DFT results

## CaPd4P2 [P42/mnm]
r²SCAN results
Bader volume averaged over Ca sites: 12.7 Å^3
Bader volume averaged over Pd sites: 16.8 Å^3
Bader volume averaged over P sites: 16.3 Å^3

## Ag14AuZn [Amm2]
r²SCAN results
Bader volume averaged over Ag sites: 17.1 Å^3
Bader volume averaged over Au sites: 20.2 Å^3
Bader volume averaged over Zn sites: 13.8 Å^3

## HfTiSbAs [P-3m1]
r²SCAN results
Bader volume averaged over Hf sites: 14.8 Å^3
Bader volume averaged over Ti sites: 11.1 Å^3
Bader volume averaged over Sb sites: 30.6 Å^3
Bader volume averaged over As sites: 25.1 Å^3

## MgZr6Zn23 [Fm-3m]
r²SCAN results
Bader volume averaged over Mg sites: 6.2 Å^3
Bader volume averaged over Zr sites: 15.5 Å^3
Bader volume averaged over Zn sites: 16.3 Å^3

## Tl3PaPu2S6 [C2/m]
r2SCAN+rVV10 results
Bader volume averaged over Tl sites: 30.4 Å^3
Bader volume averaged over Pa sites: 20.3 Å^3
Bader volume averaged over Pu sites: 21.3 Å^3
Bader volume averaged over S sites: 28.2 Å^3

## C2H8Ag2ClN5O3S2 [P-1]
r2SCAN+rVV10 results
Bader volume averaged over Ag sites: 21.7 Å^3
Bader volume averaged over C sites: 6.2 Å^3
Bader volume averaged over O sites: 15.5 Å^3
Bader volume averaged over N sites: 13.5 Å^3
Bader volume averaged over H sites: 2.8 Å^3
Bader volume averaged over S sites: 24.4 Å^3

## CrPd3Cu2 [Cmmm]
r²SCAN results
Bader volume averaged over Cr sites: 10.7 Å^3
Bader volume averaged over Pd sites: 16.3 Å^3
Bader volume averaged over Cu sites: 11.3 Å^3

## Nb5Ga4 [P63/mcm]
r²SCAN results
Bader volume averaged over Nb sites: 16.0 Å^3
Bader volume averaged over Ga sites: 17.3 Å^3

## Tb5Br8 [C2/m]
r2SCAN+rVV10 results
Bader volume averaged over Tb sites: 22.2 Å^3
Bader volume averaged over Br sites: 35.3 Å^3

## LaCeNiSe4 [P21/m]
r²SCAN results
Bader volume averaged over La sites: 21.5 Å^3
Bader volume averaged over Ce sites: 20.5 Å^3
Bader volume averaged over Ni sites: 13.1 Å^3
Bader volume averaged over Se sites: 28.6 Å^3

## Li2CeCoO4 [I-42m]
r2SCAN+U results
Bader volume averaged over Li sites: 2.9 Å^3
Bader volume averaged over Ce sites: 16.1 Å^3
Bader volume averaged over Co sites: 10.0 Å^3
Bader volume averaged over O sites: 13.9 Å^3

## BaCaAu4 [P6/mmm]
r²SCAN results
Bader volume averaged over Ba sites: 27.4 Å^3
Bader volume averaged over Ca sites: 13.4 Å^3
Bader volume averaged over Au sites: 27.9 Å^3